Computed values

Q: What does r²SCAN+rVV10 give for Hg3Po2Br2 in I213?
A: The field gradient Vzz (Po) is -8.22 ×10²¹ V/m², the field gradient's asymmetry (Po) is 0.00, the field gradient Vzz (Br) is -5.65 ×10²¹ V/m², the field gradient's asymmetry (Br) is 0.00, the quadrupole coupling size (Br) is 42.2 MHz and the highest NQR line (Br) is 21.1 MHz.

Q: What does r2SCAN meta-GGA give for monoclinic PaNiCaS₄ in P2₁/m, No. 11?
A: The field gradient Vzz (Ca) is -1.33 ×10²¹ V/m², the field gradient's asymmetry (Ca) is 0.37, the quadrupole coupling size (Ca) is 1.31 MHz, the highest NQR line (Ca) is 0.277 MHz, the field gradient Vzz (Ni) is -6.47 ×10²¹ V/m² and the field gradient's asymmetry (Ni) is 0.47.